{"formula": "CaNiAl", "sg": "Pbcm", "case": "(010) surface, 7.5 Å film", "xc": "r²SCAN", "average nearest-neighbor distance ⟨dNN⟩ [Å]": 2.552, "film thickness t from the outermost nuclear positions [Å]": 6.517, "minimum nearest-neighbour distance [Å]": 2.318}
{"formula": "L12 TiPt3", "sg": "Pm-3m", "case": "(311) surface, 4.7 Å film", "xc": "r²SCAN", "average nearest-neighbor distance ⟨dNN⟩ [Å]": 2.515, "film thickness t from the outermost nuclear positions [Å]": 3.128, "minimum nearest-neighbour distance [Å]": 2.386}
{"formula": "Au3V", "sg": "P4/nmm", "case": "(100) surface, 6.2 Å film", "xc": "r²SCAN", "average nearest-neighbor distance ⟨dNN⟩ [Å]": 2.590, "film thickness t from the outermost nuclear positions [Å]": 5.317, "minimum nearest-neighbour distance [Å]": 2.165}
{"formula": "Bi2HgSn2", "sg": "P-1", "case": "(100) surface, 13.2 Å film", "xc": "GGA-PBEsol", "average nearest-neighbor distance ⟨dNN⟩ [Å]": 3.035, "film thickness t from the outermost nuclear positions [Å]": 12.37, "minimum nearest-neighbour distance [Å]": 2.991}
{"formula": "IrAuSn4", "case": "(101) film, about 11 Å thick ({111} on the underlying cubic axes), with Pb for the outermost Sn", "xc": "GGA-PBEsol", "average nearest-neighbor distance ⟨dNN⟩ [Å]": 2.746, "vertical distance between the top and bottom atoms [Å]": 9.785, "nearest-neighbor distance between a substituted site and the rest of the film [Å]": 2.844}
{"formula": "GaZn2Ag8", "sg": "C2/m", "case": "(110) surface, 7.8 Å film", "xc": "r²SCAN", "average nearest-neighbor distance ⟨dNN⟩ [Å]": 2.637, "film thickness t from the outermost nuclear positions [Å]": 7.276, "minimum nearest-neighbour distance [Å]": 2.590}
{"formula": "TiSTe", "sg": "R-3m", "case": "free-standing 2D crystal, 1 layer", "xc": "r2SCAN+D3(BJ)", "average nearest-neighbor distance ⟨dNN⟩ [Å]": 2.530, "vertical distance between the top and bottom atoms [Å]": 3.079, "a-axis length [Å]": 3.590}
{"formula": "Sc4FeGa", "sg": "C2/c", "case": "(110) surface, 12.5 Å film", "xc": "r²SCAN", "average nearest-neighbor distance ⟨dNN⟩ [Å]": 2.610, "film thickness t from the outermost nuclear positions [Å]": 10.58, "minimum nearest-neighbour distance [Å]": 2.455}
{"formula": "GaZr2Y", "sg": "Cmcm", "case": "(110) surface, 12.5 Å film", "xc": "r²SCAN", "average nearest-neighbor distance ⟨dNN⟩ [Å]": 2.895, "film thickness t from the outermost nuclear positions [Å]": 11.80, "minimum nearest-neighbour distance [Å]": 2.720}
{"formula": "WV3", "sg": "Fm-3m", "case": "(110) surface, 6.4 Å film", "xc": "r²SCAN", "average nearest-neighbor distance ⟨dNN⟩ [Å]": 2.570, "film thickness t from the outermost nuclear positions [Å]": 4.202, "minimum nearest-neighbour distance [Å]": 2.557}
{"formula": "InCsBr2", "sg": "C2/c", "case": "(001) surface, 10.0 Å film", "xc": "GGA-PBEsol", "average nearest-neighbor distance ⟨dNN⟩ [Å]": 3.081, "film thickness t from the outermost nuclear positions [Å]": 7.151, "minimum nearest-neighbour distance [Å]": 2.866}
{"formula": "TaGeSb", "sg": "P4/nmm", "case": "(100) surface, 9.3 Å film", "xc": "r²SCAN", "average nearest-neighbor distance ⟨dNN⟩ [Å]": 2.713, "film thickness t from the outermost nuclear positions [Å]": 7.550, "minimum nearest-neighbour distance [Å]": 2.564}
{"formula": "SrSbO2Cl", "sg": "P21/m", "case": "(010) surface, 12.5 Å film", "xc": "HSE", "average nearest-neighbor distance ⟨dNN⟩ [Å]": 2.253, "film thickness t from the outermost nuclear positions [Å]": 10.87, "minimum nearest-neighbour distance [Å]": 1.910}
{"formula": "Cu4Ni4Pt", "sg": "I4/mmm", "case": "(100) surface, 7.6 Å film", "xc": "GGA-PBEsol", "average nearest-neighbor distance ⟨dNN⟩ [Å]": 2.443, "film thickness t from the outermost nuclear positions [Å]": 6.130, "minimum nearest-neighbour distance [Å]": 2.425}
{"formula": "TaHfGe", "sg": "P4/nmm", "case": "(001) surface, 14.8 Å film", "xc": "r²SCAN", "average nearest-neighbor distance ⟨dNN⟩ [Å]": 2.737, "film thickness t from the outermost nuclear positions [Å]": 12.29, "minimum nearest-neighbour distance [Å]": 2.711}
{"formula": "MoSi2-type AlAu2", "sg": "I4/mmm", "case": "(101) surface, 6.2 Å film", "xc": "r²SCAN", "average nearest-neighbor distance ⟨dNN⟩ [Å]": 2.532, "film thickness t from the outermost nuclear positions [Å]": 5.160, "minimum nearest-neighbour distance [Å]": 2.502}
{"formula": "AlZn2SrSi", "sg": "I4mm", "case": "(100) surface, 6.4 Å film", "xc": "r²SCAN", "average nearest-neighbor distance ⟨dNN⟩ [Å]": 2.657, "film thickness t from the outermost nuclear positions [Å]": 4.624, "minimum nearest-neighbour distance [Å]": 2.432}
{"formula": "HT-PtTiGe", "case": "(001) surface, 3.7 Å film", "xc": "r²SCAN", "average nearest-neighbor distance ⟨dNN⟩ [Å]": 2.549, "film thickness t from the outermost nuclear positions [Å]": 2.462, "minimum nearest-neighbour distance [Å]": 2.511}
{"formula": "InAuPd4", "sg": "C2/m", "case": "(100) surface, 16.8 Å film", "xc": "r²SCAN", "average nearest-neighbor distance ⟨dNN⟩ [Å]": 2.772, "film thickness t from the outermost nuclear positions [Å]": 15.31, "minimum nearest-neighbour distance [Å]": 2.723}
{"formula": "Ni2Mo", "case": "(001) surface slab, about 8 Å thick ({0001} on the underlying hexagonal axes), with Cu for the outermost Ni", "xc": "GGA-PBEsol", "average nearest-neighbor distance ⟨dNN⟩ [Å]": 2.497, "vertical distance between the top and bottom atoms [Å]": 6.494, "nearest-neighbor distance between a substituted site and the rest of the film [Å]": 2.544}
{"formula": "Ni3Ti2", "sg": "Cmcm", "case": "(001) surface, 4.3 Å film", "xc": "r²SCAN", "average nearest-neighbor distance ⟨dNN⟩ [Å]": 2.332, "film thickness t from the outermost nuclear positions [Å]": 2.185, "minimum nearest-neighbour distance [Å]": 2.307}
{"formula": "VTiSi4", "sg": "C2/m", "case": "(001) surface, 14.2 Å film", "xc": "r²SCAN", "average nearest-neighbor distance ⟨dNN⟩ [Å]": 2.446, "film thickness t from the outermost nuclear positions [Å]": 12.55, "minimum nearest-neighbour distance [Å]": 2.348}
{"formula": "GaCu2AgSc4", "sg": "R-3m", "case": "(10-10) surface, 4.0 Å film", "xc": "r²SCAN", "average nearest-neighbor distance ⟨dNN⟩ [Å]": 2.671, "film thickness t from the outermost nuclear positions [Å]": 2.903, "minimum nearest-neighbour distance [Å]": 2.505}
{"formula": "BiMnCuSe3", "sg": "P21/m", "case": "(010) surface, 7.8 Å film", "xc": "r²SCAN", "remark": "not the ground state", "average nearest-neighbor distance ⟨dNN⟩ [Å]": 2.505, "film thickness t from the outermost nuclear positions [Å]": 7.334, "minimum nearest-neighbour distance [Å]": 2.321}